DFT results

With ωB97M-V/SMD//B3LYP-D4 with no outer waters, we obtain for aqueous [Cu(C3H4N2)2(OH)(H2O)2]⁺ (square pyramidal, doublet, ligand bound by 2 ring N, protonated at ring N ×2; ligand, in any protonation state: pyrazole) a lowest Wiberg bond order from Cu to the ligand's ring N of 0.21, a highest Wiberg bond order from Cu to the ligand's ring N of 0.24, a copper–hydroxo Wiberg bond order (WBO) of 0.31, a smallest Cu–O(water) Wiberg bond index (WBI) of 0.05 and a greatest Cu–Ow Wiberg index among the water ligands of 0.15.